With r²SCAN+rVV10, we obtain for rhombohedral ZnCd3Cl8 (R-3m, rhombohedral) a layer strain upon isolation from the bulk of -0.2 %, a bulk interlayer spacing of 5.83 angstrom and a minimum interlayer atom–atom distance of 3.62 angstrom.
Calculations on a Se vacancy defect (Vac_Se) in triclinic In2ZnTeSe3 (P1, triclinic) (Wyckoff site 1a, x = 0.65, y = 0.62, z = 0.75) with DD-RSH-CAM (remark: further charges may be stable) yield an E(+2/0) - E_VBM of 0.56 eV and an E_CBM - E(+2/0) of 1.42 eV.